DFT results

At the PBEsol ΔSCF on r2SCAN geometries level, As on B's site next to C on As's site in cubic BAs (F-43m) (charge -1, atom: B with 1 C at 1.63 Å and 3 As at 2.07 to 2.19 Å, 1.6 Å from the defect) (remark: such values missed their lab check, which had only other elements; one k-point can split like atoms by about 0.3 eV) shows a B 1s core-level shift relative to the perfect crystal of -0.29 eV. At the PBEsol ΔSCF on r2SCAN geometries level, a B atom occupying a Mg lattice site next to a B atom occupying a Mg lattice site (B<sub>Mg</sub>–B<sub>Mg</sub>) in rock salt MgO (charge 0, atom: B with 3 O at 1.49 to 1.62 Å, 1 B at 1.61 Å and 3 Mg at 2.47 to 2.51 Å, part of the defect) (remark: such values missed their lab check, which had only other elements) shows a B 1s core-level binding energy shift relative to substitutional B on the Mg site in charge state +1 of -3.03 eV. According to PBEsol ΔSCF on r2SCAN geometries, a C atom occupying a B lattice site (C<sub>B</sub>) in hexagonal BN (at the measured lattice, charge -1, atom: B with 3 N at 1.43 to 1.46 Å, 2.5 Å from the defect) (remark: such values missed their lab check, which had only other elements) has a B 1s core-level shift relative to the perfect crystal of -1.70 eV. According to RPBE ΔSCF on r2SCAN+rVV10 geometries, a B atom (in BCl2; bonded to 2 Cl, and to 3 W of the surface) of the adsorbed product of the step BCl3 → BCl2* + Cl* on clean (110) surface of tungsten (surface coverage 0.88 nm⁻²) (remark: not checked against measurements; the product may have lower forms) has a work-function-corrected B 1s binding energy shift vs. B with 3 bonded Cl neighbours in BCl<sub>3</sub> vapour (Φ of the adsorbate-free surface added) of -5.26 eV. According to HSE06 ΔSCF on r2SCAN+rVV10 geometries, a B atom (in BH2; bonded to 2 H, and to O of the surface) of reacted B2H6 (split into BH2 (on Hf and O) and BH4 (on Hf)) on bare monoclinic HfO2(001) (coverage 0.95 per nm²) (remark: not checked against measurements; the surface is metastable, as it has a lower form; other products may be lower) has a ΔBE(B 1s) vs. B bonded to 4 H and B in B<sub>2</sub>H<sub>6</sub>(g) of 0.09 eV. According to r2SCAN ΔSCF on r2SCAN+rVV10 geometries, a B atom (bonded to 3 F, and to O of the surface) of intact adsorbed BF3 on (100) surface of Si<sub>0.5</sub>Ge<sub>0.5</sub> with each dimer capped by OH at silicon and H at germanium, the groups alternating sides along the row (surface coverage 0.82 nm⁻²) (remark: not checked against measurements; one random arrangement of the alloy) has a shift in B 1s core ionisation energy relative to boron attached to 3 F in BF<sub>3</sub> gas of -3.76 eV, an initial-state component of the B 1s binding energy shift with respect to B coordinated by 3 F atoms in gaseous BF<sub>3</sub> of -1.09 eV and a final-state term of ΔBE(B 1s) vs. gas-phase BF<sub>3</sub> (reference B bonded to 3 F) of -2.67 eV. According to r2SCAN ΔSCF on r2SCAN+rVV10 geometries, a B atom (bonded to 4 H and B; 2.9 Å above the adsorbate-free surface's top heavy atom) of intact adsorbed B2H6 on β-Si<sub>3</sub>N<sub>4</sub> (0001) surface without adsorbates (surface coverage 0.67 nm⁻²) (remark: not checked against measurements; the surface is metastable, as it has a lower form; at best metastable, as a reacted form is lower) has a ΔBE(B 1s) vs. B bonded to 4 H and B in B<sub>2</sub>H<sub>6</sub>(g) of -0.74 eV, a ΔBE_initial-state(B 1s) vs. B bonded to 4 H and B in B<sub>2</sub>H<sub>6</sub>(g) of 0.84 eV and a B 1s final-state shift vs. B with 4 H and one B as nearest neighbors in B<sub>2</sub>H<sub>6</sub> vapor of -1.58 eV. According to r2SCAN ΔSCF on r2SCAN+rVV10 geometries, a B atom (in B2H6; bonded to 4 H) of reacted B2H6 (rearranged) on wurtzite ZnO(10-10) face after fluorination to 11.9 F atoms per nm² (surface coverage 0.75 nm⁻²) (remark: not checked against measurements; the surface is metastable, as it has a lower form; other products may be lower) has a ΔBE(B 1s) vs. B bonded to 4 H and B in B<sub>2</sub>H<sub>6</sub>(g) of -1.96 eV, a ΔBE_initial-state(B 1s) vs. B bonded to 4 H and B in B<sub>2</sub>H<sub>6</sub>(g) of 0.14 eV and a B 1s final-state shift vs. B with 4 H and one B as nearest neighbors in B<sub>2</sub>H<sub>6</sub> vapor of -2.10 eV.